We ran HSE on Zn2SeS in P3m1 (+2% uniaxial strain along [11-20]) and found that its theoretical band gap is 2.64 eV.